First-principles data

V_O with NH added, near the amorphous HfO$_2$/amorphous SiO$_2$ interface, 5.5 Å into the amorphous SiO2 from interface 1
functional: HSE06
remark: one site in one model; not checked against measurements
ΔE$_{pass}$ vs. gas-phase N$_2$ and H$_2$ molecules, negative if exothermic, E$_F$ at the mid-gap of a-HfO$_2$: -1.19 eV
ΔE for passivation by NH$_3$ with H$_2$ released, negative if exothermic, E$_F$ at mid-gap of a-HfO$_2$: -0.08 eV